| compound | space group | case | theory | remark | (+2/+3) level relative to the valence band maximum [eV] | (+2/+3) level's depth below the conduction band minimum [eV] |
|---|---|---|---|---|---|---|
| anatase TiO2 | I41/amd | Nb on Ti's site next to a vacancy of O | HSE06 | at or just beyond a band edge in HSE06 | 3.69 | -0.04 |